First-principles data

formula	space group	system	functional	remark	result
Cs2NaUCl6	Fm-3m	-	HSE06	-	calculated band gap Eg 2.81 eV
Cs2ZnSnTe2Se2	C2	-	PBEsol	-	polycrystalline longitudinal elastic wave velocity vl 2.445 km s⁻¹; isotropic aggregate VS 1.341 km s⁻¹; Debye temperature from elastic constants 137.2 K
Ca4IrO6	R-3c	Cr-on-Ir substitution (Cr_Ir), 1 in 4	PBEsol	-	total magnetization of the cell 3.1 Bohr magnetons; largest single-site spin moment (m_max) 1.543 Bohr magnetons
Ge5Si4C	Imm2	neutral Si vacancy (V_Si) (site 2 of 4), 50-atom cell	r²SCAN+SOC	doubtful: the average over energy may be far from the value at the Fermi level itself, and can even change the other way	density of states within about 0.4 eV of the Fermi energy 0.088 states/eV per atom
FeCo2Pt5Ni2	P2/m	-	PBEsol	-	length of lattice vector a 4.517 Å; b-axis lattice constant 2.672 Å; unit-cell parameter c 10.84 Å; calculated density 16.16 g/cc; average distance from each atom to its closest neighbor 2.596 Å; conventional unit cell angle β 95.80 degrees
CaMg2Cu4 (100) surface	I4/mmm	6.6 Å film	SG4	doubtful: it includes the strain energy of another functional's geometry	specific surface energy 1.30 J/m^2
Mg3PdIn	C2/m	(100) surface, 10.2 Å film	PBEsol	-	workfunction 3.53 eV
TiFe2Al5 (100) surface	I4/mmm	5.9 Å film	PBEsol	-	magnetic moment 0.55 μB per atom
PdAu4In	C2/m	-	r2SCAN	-	closest atom–atom distance 2.834 Å
CaAl2Si2	P63/mmc	neutral Ca vacancy, 30-atom cell, from the pure elements	PBEsol	-	formation energy 3.08 eV
In2GaBP4	Pm	neutral Li interstitial, 32-atom cell	r²SCAN+rVV10	doubtful: the moment doesn't fit the electron count, so bands are partly filled on this k-mesh	calculated energy gap between occupied and unoccupied states 0.000 eV
RaTe	Fm-3m	-	r2SCAN	-	average volume per atom 47.9 Å^3/atom
inverse Heusler Mn2CoGe	-	Fe-on-Ge substitution (Fe_Ge), 1 in 8	r2SCAN	doubtful	ΔE_sub 0.27 eV
ordered Ga0.5Al0.5Sb	C222	neutral Ga-on-Al antisite (Ga_Al) (site 1 of 2), 24-atom cell	LDA	-	calculated maximum gap around the Fermi energy 0.287 eV; calculated energy gap between occupied and unoccupied states 0.287 eV
Mg2Zn4SSe5	P3m1	neutral Zn-on-Mg antisite (Zn_Mg) (site 1 of 2), 48-atom cell, from the pure elements	HSE06	doubtful: it includes the strain energy of another functional's geometry	formation energy 1.02 eV
Sc4Ir2Pt	R-3m	-	PET-MAD-S 1.6 (machine-learned potential)	-	elastic constant C44 60.70 GPa; Poisson's ratio (Voigt–Reuss–Hill average) 0.324; polycrystalline longitudinal elastic wave velocity vl 4.418 km s⁻¹; isotropic aggregate VS 2.255 km s⁻¹; Debye temperature from elastic constants 282.8 K
Be3ZnCd2Se3Te3 (10-10) surface	P31m	18.3 Å film	HSE06	-	calculated band gap Eg 2.53 eV
ScIrGa2	-	slab cut parallel to the (110) plane, about 8 Å thick (on the ordered crystal's own axes), with Mg for the outermost Sc	HSE06	-	workfunction 3.81 eV
SnPt2S4Se2	P3m1	neutral S vacancy (V_S) (site 2 of 4), 36-atom cell, from the pure elements	rVV10	-	formation energy 1.90 eV
ZrSnTeS3	-	2D slab	HSE06	doubtful: this k-mesh is coarse for a metal	workfunction 5.72 eV
TaTi3Si2Ge2	Pmm2	neutral Si vacancy (site 2 of 2), 32-atom cell, from the pure elements	HSE06	doubtful: it includes the strain energy of another functional's geometry	formation energy 2.42 eV
Zr2Ag3	I4/mmm	-	HSE06	-	calculated band gap Eg 0.00 eV
Ba3MnN3 (0001) surface	P6_3/m	10.9 Å film	PBEsol+DMFT	-	calculated band gap Eg 0.00 eV
WMoS2Te2	Pm	2D slab, 2 layers	rVV10	doubtful	valence band maximum below the vacuum level 5.91 eV